DFT results

[GGA-PBEsol] ZnAu3W2 [P4/mmm]: basal-plane resistivity scaling figure of merit (ρ0λ) = 6.651 10⁻¹⁶ Ω m², ρ0λ along c = 21.55 10⁻¹⁶ Ω m², Poisson's ratio νH in the Hill approximation = 0.377, isotropic aggregate VP = 4.009 km s⁻¹, polycrystalline transverse sound velocity = 1.780 km s⁻¹, Debye temperature ΘD from the average sound velocity = 238.5 K
[rVV10] Ge3SSe5 [P3m1] (remark: without LO-TO splitting): top zone-centre optical mode = 317 cm^-1
[GGA-PBEsol] PtNb [Pmma]: λe-ph = 0.412, electron mean free path at 300 K = 6.508 nm
[r²SCAN] AlAgTi [Immm]: room-temperature resistivity = 45 μΩ cm